1. Ba$_{2}$CaSb$_{2}$ (P$\bar{3}$m1, no. 164): HSE12 computed lowest direct bandgap 1.156 eV, hole eff. mass (directional harmonic avg.) 0.321 m_e
2. Lu$_{3}$C$_{2}$ (P$\bar{3}$m1, no. 164): HSE06 formation energy per atom -0.4 eV per atom
3. Ga5Al2Sb7 (I-4m2), +2.4% uniaxial strain along [001], other dimensions held: PET-MAD-S 1.6+D3(BJ) (machine-learned potential) strain energy E$_{s}$ 3.844 meV atom⁻¹, stress along the uniaxial loading direction (positive for tension) 1.779 GPa
4. TiScBr6 (R-3): PBEsol cell volume per atom 27 Å^3/atom
5. Zr$_{2}$MnIr$_{2}$RuAl$_{2}$ (P$\bar{4}$m2, no. 115): MACE-MPA-0 (machine-learned potential) (remark: without LO-TO splitting) highest Γ-point phonon frequency 311 cm⁻¹
6. Ru$_{2}$CoPt$_{4}$Ag (P4/mmm, no. 123): r²SCAN average DOS within approximately ±0.2 eV of the Fermi level 0.874 states/eV per atom, spin polarisation in the vicinity of the Fermi level -8.77 %, highest spin moment of any atom 2.256 Bohr magnetons
7. ZrFeCo$_{4}$ (F$\bar{4}$3m, no. 216): PBEsol+DMFT highest long-lived on-site d-electron moment in the paramagnetic (PM) phase 2.634 Bohr magnetons, maximum instantaneous local moment of a d shell 2.819 Bohr magnetons
8. FeCo4Ga5 (P4/mmm): r²SCAN (remark: doubtful: two programs disagree under PBEsol) Im(ñ) at 589 nm 2.642, refractive index at 193 nm 2.657